DFT results

LDA run on HfPtSe4 (C2/m) finished: volume per atom = 21.6 A^3/atom
PBE run on γ-MoC (#187), uniaxially strained by -0.5% along [0001] finished: volume per atom = 10.4 A^3/atom